Calculated properties

Crystal; Symmetry; System; Theory; Remark; Result
volume diffusion of rhenium in molybdenum; -; -; RPBE; the same calculation in r2SCAN missed its lab check; "energy of substitutional Re above the most favourable Re configuration there 0.00 eV; energy of the Re–vacancy complex on Mo sites above the most stable Re configuration there 2.61 eV"
missing oxygen atom near the interface of o-Hf0.5Zr0.5O2(100) on a-SiO2; -; depth into orthorhombic Hf0.5Zr0.5O2 from interface 1: 0.7 Å; r²SCAN; "one site in one model; the defect moves or rebonds away from this site; the same calculation in HSE06 missed its lab check"; (+2/0) charge transition level above the VBM of orthorhombic Hf0.5Zr0.5O2 4.12 eV
heavily doped CdTe (F-43m) with 6.25% substitution of Te by As ([As] = 9.0×10²⁰ cm⁻³); -; periodically arranged neutral impurities, cell dimensions from r2SCAN+rVV10 for the undoped crystal, no spin-orbit interaction; r²SCAN; not checked against measurements; number of delocalised holes introduced per dopant 1
alpha-Al2O3; R-3c; Pb on Al's site, in its lowest form at each charge; HSE06; not checked against measurements; "charge-state +1 relaxation volume, Fermi level pinned to the valence band edge 12.6 Å³; ΔV_rel (q = +1, EF = EC) 20.8 Å³; change in formation energy per unit tensile biaxial strain in the (001) plane for charge state +1 with the Fermi level at the valence band maximum -272 meV/%; dE^f/dε under [100] uniaxial tension, charge state +1, EF = EV -95 meV/%"
wurtzite aluminum nitride; -; Li at the Al position next to a H interstitial defect (Li_Al–H_i), charge 0, spin 1/2, about Cs symmetry, nucleus: N with 3 Al at 1.89 to 1.93 Å and 1 Li at 2.10 Å, with the most spin; HSE06; -; "¹⁴N A-tensor eigenvalue of smallest magnitude -15.5 MHz; ¹⁴N A-tensor eigenvalue of intermediate magnitude -15.7 MHz; A(¹⁴N) principal value (largest in magnitude) 90.1 MHz; core-polarization contribution to the ¹⁴N isotropic hyperfine coupling constant -34.7 MHz"
diamond-cubic germanium; Fd-3m; substitutional Pd dopant (Pd_Ge), ground-state structure at each charge state q; DD-r2SCAN; the spin is unsure; "(+1/0) defect level above the top of the valence band 0.09 eV; pressure coefficient of ε(+1/0) − EV -8 meV/GPa; shift per unit pressure of the (+1/0) trap depth measured from the conduction band edge, EC − ET 56 meV/GPa"
wurtzite gallium(III) nitride; -; Cd at the Ga position next to a Ga-site vacancy (Cd_Ga–V_Ga), overall spin moment 2 μB when the defect charge is -2, 1 μB when it is -3; r²SCAN; "the pair isn't bound at some charges; such barriers missed their lab check, and real ones can be far lower"; "ΔEb for e⁻ capture (Marcus), initial charge state -2 0.06 eV; Marcus hole-capture barrier, q = -3 0.98 eV"
tantalum metal; Im-3m; La diffusing by the vacancy mechanism, substituting for Ta, as a complex with a vacant Ta site; r²SCAN; this method missed its lab check on differences between solutes; "activation energy of diffusion with equilibrium vacancies 3.27 eV; diffusion activation energy at constant vacancy concentration 0.10 eV"
Al(CH3)Cp adsorbed on Al/Cu-terminated θ-CuAl2(101); -; -; RPBE//rev-vdW-DF2; the same calculation in rev-vdW-DF2 missed its lab check; formation energy w.r.t. Al(s) + CH4(g) + H2(g) 7.11 eV
bare (110) surface of NiAl; -; ordered monolayer of the phosphonic acid C6H7O3P (R-PO(OH)2 → RPO3* + H2, R = phenyl), molecular coverage 3.46 nm⁻², 2 per periodic cell; optB88-vdW on rev-vdW-DF2 geometries; "this kind of calculation missed its lab check; such changes were mostly too negative; noisy by about 0.05 eV; the molecules pull a cation off the surface, and may etch it"; Φ_coated − Φ_uncoated -1.82 eV
ferroelectric orthorhombic hafnia; -; H interstitial defect next to an O interstitial (H_i–O_i), charge -1, at a 3-fold site of O, C1 symmetry, local vibrational mode: the 3rd highest of 3, a bend or wag of H across its bond to O; r²SCAN; -; "fractional contribution of the defect's hydrogen atom to the kinetic energy of the mode 0.87; fractional contribution of the defect's oxygen atom to the kinetic energy of the mode 0.03"
interstitial H in amorphous In-Si oxide (In:Si = 5:1); -; charge -1, as a hydroxyl whose O is bonded to In at 2.08 Å, In at 2.10 Å, with the next O 2.04 Å from H; r²SCAN; "a learned potential made the glass; this method's wavenumbers just missed their lab check"; "O-H stretching frequency in the harmonic approximation 3564 1/cm; interatomic distance of the O–H bond 0.974 angstrom; net Bader charge of H 0.63 e"
O vacancy near the amorphous La2O3/amorphous HfO2 interface; -; d = 1.3 Å from interface 1 into a-HfO2, first shell 3 Hf / 1 La; r²SCAN; "one site in one model; shallow levels aren't counted; the defect moves or rebonds away from this site; a lower structure may be missing"; "stable defect charge at EF − EV = 0, with EV that of a-La2O3 2 e; q(EF = E_CBM), a-La2O3 -2 e"
an O vacancy near the interface of monoclinic ZrO2(001) on amorphous SiO2; -; 1.8 Å into the monoclinic ZrO2 from interface 2, at a site bonded to 3 Zr; HISS; "one site in one model; the same calculation in HSE06 missed its lab check"; "effective U for charge state 0 1.20 eV; effective U for charge state -1 0.09 eV"
near-interface N vacancy with incorporated Cl in the Si2N2O/Si(001) stack; -; 0.2 Å deep in Si, measured from interface 1; r²SCAN; "one site in one model; shallow levels aren't counted"; "stable charge state at the Si VBM 1 e; q at EF = E_CBM of Si 0.00 e"
amorphous In-Zn mixed oxide with a molar In-to-Zn ratio of 2:1; -; O atom (bonded to 1 In and 3 Zn at 1.92 to 2.10 Å), quenched, defect-free, sample ID 3; r2SCAN with semicore states; "such values missed their lab check; a learned potential made the glass"; nuclear quadrupole coupling constant C_Q of ¹⁷O 2.44 MHz
bare Cu(110); -; ordered monolayer of the thiol C10H5F17S (R-SH → RS* + ½ H2, R = 1H,1H,2H,2H-perfluorodecyl), 3.72 molecules per nm², 2 per cell; BEEF-vdW on rev-vdW-DF2 geometries; "this kind of calculation missed its lab check; without the metal adatoms that real thiolates bind; such changes were mostly too negative; a thicker slab binds a little more weakly"; Φ_coated − Φ_uncoated 0.95 eV
a shorted capacitor of wurtzite AlN (0001) between Pt(111) electrodes; -; 8 cation planes thick, fcc Pt strained to fit the film, single domain, with 1/3 F added for each outermost cation at its top interface, at the bottom electrode; PBEsol with a finer k-mesh on r2SCAN+rVV10 geometries; "the same calculation in r2SCAN+rVV10 missed its lab check; an electrode reconstructed; an interface reacted; includes any change in the interface's bonding"; change in electron barrier height on polarisation reversal (pointing away from the electrode minus towards it) -0.09 eV
ordered inverse spinel zinc orthostannate; P4122; Cu at the Sn position (Cu_Sn); r²SCAN; this charge state isn't settled; "nearest-neighbour distance dNN of Cu (neighbour: O), charge -2 1.97 angstrom; off-centre displacement of the Cu atom at charge -2 0.03 angstrom"
amorphous Ga-Zn oxide (Ga:Zn = 1:1); -; O atom (neighbours Ga at 1.83 Å (which has 4 O), Ga at 1.83 Å (4 O), Zn at 1.95 Å (4 O)), defect-free, quenched sample 5, 1 eV broadening, energy scale calibrated to ZnO's measured peak; r2SCAN with a full core hole; "not checked against measurements; a learned potential made the glass"; "maximum cross-section σ_max of the 1st of 2 O K-edge absorption peaks 1.47 Mb; absolute height of the 2nd of 2 peaks in the oxygen K-edge absorption spectrum 0.38 Mb"
a single Cu adatom on monolayer 1T-ZrS2; -; -; transition-state theory on HSE06//r2SCAN+rVV10 with r2SCAN+rVV10's prefactor; "the same calculation in r2SCAN+rVV10 missed its lab check on barriers; the program warned about an electronic state; may depend on the cell and k-mesh"; "adatom hop rate per path along the easy diffusion direction at 25 °C 160000 s⁻¹; adatom hop rate per path along the easy diffusion direction at 100 °C 4.9e+06 s⁻¹; adatom hop rate per path along the easy diffusion direction at 250 °C 2.3e+08 s⁻¹; adatom hop rate per path along the easy diffusion direction at 400 °C 2e+09 s⁻¹"
otherwise H-covered InN(0001); -; reaction C2H5* → C2H5(g) (desorption of a radical) at a surface In atom, H on three top atoms in four, a neighbouring In bears H, 1.30 nm² cell; r2SCAN+rVV10; -; pre-cleavage In-C bond length 2.20 angstrom
lone sodium adatom on monolayer WS2; -; -; GGA-PBEsol; the same calculation in r2SCAN+rVV10 missed its lab check on metal adatoms; adsorption energy relative to the free atom (negative = bound) -0.844 eV
clean (100) surface of MgO; -; Si atom (bonded to 2 N and 2 C) of intact adsorbed SiMe2(NMe2)2, areal coverage of 0.71 per square nanometer; r2SCAN ΔSCF on r2SCAN+rVV10 geometries; not checked against measurements; "change in Si 2p3/2 binding energy from that of Si bonded to 2 N and 2 C in bis(dimethylamino)dimethylsilane (BDMADMS) vapour 0.32 eV; initial-state part of the Si 2p3/2 shift (relative to Si bonded to 2 N and 2 C in gaseous SiMe2(NMe2)2) 1.16 eV; final-state (screening) part of the Si 2p3/2 shift (relative to Si bonded to 2 N and 2 C in gaseous SiMe2(NMe2)2) -0.84 eV"
Mg at the coincidence-site interface formed by Mo(110) and wurtzite-type AlN(000-1) with N termination; -; 0.84 nm² of interface per solute atom, surface cell ratio 6:5, relative rotation 19.5°, residual AlN strain 1.4% / -0.6%; r²SCAN; "this method missed its lab check; an idealized interface, with no sites tried inside the AlN; includes a transfer of charge that parted faces wouldn't have"; "solute-induced change in the work of separation per solute atom in the Rice-Wang model, solute on the AlN side after fracture (negative = embrittling) -3.47 eV; change in interfacial work of separation ΔW_sep per area, solute on the AlN side after fracture -0.66 J m-2"
gaseous TiF4(PMe3); -; name: tetrafluoro(trimethylphosphine)titanium; G0W0@ωB97X-D3(BJ)//ωB97X-D3(BJ); not checked against measurements; "electron binding energy of occupied level 7, numbered downward from the highest with degenerate levels taken together 15.0 eV; electron binding energy of occupied level 8, numbered downward from the highest with degenerate levels taken together 15.0 eV; electron binding energy of occupied level 9, numbered downward from the highest with degenerate levels taken together 15.3 eV; electron binding energy of occupied level 10, numbered downward from the highest with degenerate levels taken together 15.7 eV; electron binding energy of occupied level 11, numbered downward from the highest with degenerate levels taken together 15.7 eV; electron binding energy of occupied level 12, numbered downward from the highest with degenerate levels taken together 15.8 eV"
a-In2O3; -; "In atom (bonded to 6 O; 2.69 Å from the defect) at interstitial H (charge -1; as a hydroxyl; nearest metals In at 2.6 Å, In at 2.7 Å, In at 2.7 Å, In at 2.9 Å and In at 3.5 Å)"; r²SCAN; "such values missed their lab check, which had only other elements; a learned potential made the glass; it may ionize in a larger cell; metals trap two of the electrons, and in HSE06 such forms are almost never as stable as charge +1; includes a lasting rearrangement of the glass"; "indium-115 quadrupolar coupling C_Q 210 MHz; quadrupolar asymmetry parameter ηQ 0.30"
gas-phase dissociative ionization e⁻ + SiCl2(NMe2)2 → SiCl2(NMe2) + NMe2⁺ (rearranged) + 2 e⁻; -; -; PBE0-D3(BJ)//ωB97X-D3(BJ); not checked against measurements; thermodynamic threshold (T = 0 K) 9.85 eV
tetragonal PTO; -; Au at the Ti position (Au_Ti); r2SCAN with HSE06 band edges; a further charge may be stable; "most positive stable charge state 1 e; lowest value of q among the stable charge states -3 e"
amorphous In-Ga mixed oxide with a molar In-to-Ga ratio of 2:1; -; O atom (bonded to 3 In and 1 Ga at 1.94 to 2.31 Å), quenched, defect-free, sample ID 8; LAK on r2SCAN geometries; "such values missed their lab check; a learned potential made the glass"; nuclear quadrupole coupling constant C_Q of ¹⁷O 2.59 MHz
the reaction CH3CH2OH* → CH3CH2O* + H* on Ru(0001) precovered with 1.3 cod per nm²; -; 1.59 nm² cell, cod: 1,5-cyclooctadiene; harmonic transition-state theory on rev-vdW-DF2; this method missed its lab check on clean surfaces' barriers; "log10 of the forward rate coefficient in s⁻¹ at 200 °C 8.7; log10 of the forward rate coefficient in s⁻¹ at 300 °C 9.4; log10 of the forward rate coefficient in s⁻¹ at 400 °C 9.8; log10(k_rev/s⁻¹) at 300 °C, per site at unit coverages 2.8"
clean (111) surface of Cu2O; -; "surface O atom (bonded to Cu, and to C and Al of the adsorbate; 0.7 Å above the adsorbate-free surface's top heavy atom) beside reacted AlMe3 (split into CH3Al (on O), CH3 (on O) and CH3CuO (with CuO from the slab, with no bond to the surface)), areal coverage of 0.81 per square nanometer"; r2SCAN ΔSCF on r2SCAN+rVV10 geometries; "its lab check passed, but had no case like this; another termination may be more stable; the surface is metastable, as it has a lower form; includes a rearrangement of the slab; other products may be lower"; "O 1s core-level binding energy (CLBE, from the surface's pre-adsorption vacuum level, aligned to one measured peak) 536.86 eV; EB(O 1s) − EB(substrate O 1s) 1.13 eV; O 1s CLS in the initial-state approximation, relative to the substrate peak -0.30 eV; O 1s final-state shift vs. the substrate line 1.43 eV"